DFT results

[r2SCAN meta-GGA] copper iodide CuI (F-43m), [111] tensile deformation with full transverse and shear relaxation: d_min(Cu–I) at peak stress (neighbor pairs of the unstrained lattice) = 2.64 Å, length of the longest original Cu–I bond at the stress maximum = 2.81 Å